Compound; Symmetry; Functional; Result
La9In3C2; P-3m1; r²SCAN; "theoretical density 6.38 g/cc; signed distance to the hull of all other phases (positive above) -21 meV/atom; cohesive energy 4.61 eV/atom; DOS at the Fermi level 0.53 per eV per atom"
KZnBe3F9; P-6c2; r²SCAN+rVV10; "theoretical density 2.83 g/cc; signed distance to the hull of all other phases (positive above) -6 meV/atom; cohesive energy 4.89 eV/atom"
CdGa4As4Se; R3m; strained cells' levels (r²SCAN, without spin-orbit coupling); CBM deformation potential E_def 8.0 eV
Sc2TiO5; Pnma; r²SCAN; "modulus of rigidity 115 GPa; Young's modulus E 293 GPa"